Within PBEsol, ordered CdBr$_{1.5}$Cl$_{1.5}$ [#5] is found to have a shortest bond length from Cl to its first coordination sphere of 2.398 Å and a distance from Cl to its farthest first-shell neighbor of 2.493 Å.
ordered BCl$_{1.5}$I$_{1.5}$ [#6] was studied in HSE06+D3, where its shortest bond length from Cl to its first coordination sphere equals 1.726 Å and its distance from Cl to its farthest first-shell neighbor equals 1.732 Å.
Within HSE06+D3, GaCl [C2/m] is found to have a shortest bond length from Cl to its first coordination sphere of 2.406 Å and a distance from Cl to its farthest first-shell neighbor of 2.408 Å.
Within r²SCAN+D3(BJ), PbCl4 [C2/c] is found to have a shortest bond length from Cl to its first coordination sphere of 2.399 Å and a distance from Cl to its farthest first-shell neighbor of 2.400 Å.